Pb$_{2}$ScNaO$_{6}$ (R3) by HSE06 -> theoretical smallest direct gap 2.082 eV
CdPb4SeTe4 (Imm2) by PBEsol -> formation energy -0.37 eV per atom
MoHf$_{2}$Ge$_{2}$ (P4/mbm) by PET-OMat-S (machine-learned potential) -> lowest optical phonon at the zone centre (negative if imaginary) 66.45 cm⁻¹
PbCdTe2 (P3m1) by PBEsol -> electron effective mass 0.30 electron masses
CsGeTaS$_{5}$ (P$\bar{1}$), at 1 gigapascals by PBEsol -> hole mass (harmonic mean over directions) 0.622 m_e
NiAg2Cu4 (R3m), at 5 GPa by PBEsol+DMFT -> largest lasting moment of a d shell in the paramagnet 0.277 μB, largest instantaneous moment of a d shell 1.006 μB, mass enhancement of the quasiparticles 1.609
LiNbCl6 (R-3) by PBEsol -> lowest optical phonon at the zone centre (negative if imaginary) 71.49 cm⁻¹
AuAg (R$\bar{3}$m) by PBEsol -> density of states within about 0.2 eV of the Fermi level 0.272 states/eV per atom, mean Fermi velocity 13.41 10⁵ m/s
LiO$_{2}$I (P4$_{2}$/ncm) by BEEF-vdW -> electron effective mass 1.03 electron masses
ZnSrC$_{2}$O$_{6}$ (R$\bar{3}$) by r2SCAN -> electron effective mass 0.93 electron masses
Al$_{4}$NiCoRu$_{2}$ (P4mm), lattice fixed to that of Ru$_{2}$PtNiAl$_{4}$ by PBEsol -> elastic constant C33 289.5 GPa, elastic constant C44 102.2 GPa, Poisson's ratio (Hill average) 0.253, longitudinal speed of sound in a polycrystal 6.381 km/s, transverse speed of sound in a polycrystal 3.670 km/s, elastic Debye temperature 514.8 K
PdCoNiAuIn6 (Pm), +1.5% biaxial strain in the (001) plane by PET-OMat-S (machine-learned potential) -> energy relative to the unstrained cell 3.792 meV/atom, mean in-plane stress, positive in tension 1.936 GPa